[r2SCAN+rVV10] bare TiN(100), tricarbonyl(trimethylenemethane)ruthenium adsorbed on a full inhibitor layer of dichlorodimethylsilane (bound by SiMe2Cl2 → SiC2H6Cl* + Cl*; 1.7 per nm²), 1.78 nm² cell (remark: its electronic state is in doubt): shortest O–Ti distance between the molecule and the surface (O in the molecule, Ti in the surface) = 2.26 Å, height of the precursor's Ru relative to the undisturbed layer's topmost non-H atom = 2.0 Å, sum of the Bader net atomic charges over the adsorbed molecule = -0.04 e